DFT results

compound, system, functional, remark, "C 1s BE shift from Hacac vapor (reference atom: C bonded to 3 H and C, heavy-neighbor distance 1.49 Å) [eV]"
α-cristobalite SiO2(101) with 2.4 OSiMe3 and 2.4 OH per nm², "C atom (in a molecule with no bond to the surface; bonded to 3 H and C; 3.3 Å above the adsorbate-free surface's top heavy atom) of intact adsorbed acetylacetone (enol), coverage 0.61 per nm²", PBEsol ΔSCF on r2SCAN+rVV10 geometries, "not checked against measurements; one of several forms of this termination; at best metastable, as a reacted form is lower", -0.17